formula, space group, method, result
cubic LuCu4In, "F-43m, cubic", DFT (r2SCAN), mass density 10.07 g/cm3; energy above the lowest-energy combination of other phases -60 meV per atom; cohesive energy of the solid 4.03 eV/atom; total DOS at the Fermi energy 0.09 per eV per atom
monoclinic Y2O2(O2), "C2/m, monoclinic", DFT (r2SCAN), mass density 5.20 g/cm3; energy above the lowest-energy combination of other phases 1 meV per atom; cohesive energy of the solid 6.50 eV/atom
Zr2Co2In, P4/mbm, DFT (r2SCAN), mass density 7.90 g/cm3; energy above the lowest-energy combination of other phases 0 meV per atom; cohesive energy of the solid 4.98 eV/atom; total DOS at the Fermi energy 0.73 per eV per atom
tetragonal InSnBi, "I4mm, tetragonal", r2SCAN+rVV10, mass density 8.77 g/cm3; energy above the lowest-energy combination of other phases 154 meV per atom; cohesive energy of the solid 2.76 eV/atom; total DOS at the Fermi energy 0.51 per eV per atom
trigonal TiVPbC, "P-3m1, trigonal", DFT (r2SCAN), mass density 8.82 g/cm3; energy above the lowest-energy combination of other phases 87 meV per atom; cohesive energy of the solid 5.41 eV/atom; total DOS at the Fermi energy 0.50 per eV per atom
RbBePO4, Pna21, DFT (r2SCAN), mass density 3.39 g/cm3; energy above the lowest-energy combination of other phases -89 meV per atom; cohesive energy of the solid 5.45 eV/atom
triclinic Li4Mn3Fe(BO3)4, "P1, triclinic", r2SCAN+U, mass density 3.36 g/cm3; energy above the lowest-energy combination of other phases 3 meV per atom
hexagonal Mg2SbN, "P63/mmc, hexagonal", r2SCAN+rVV10, mass density 4.63 g/cm3; energy above the lowest-energy combination of other phases 29 meV per atom; cohesive energy of the solid 3.50 eV/atom; total DOS at the Fermi energy 0.10 per eV per atom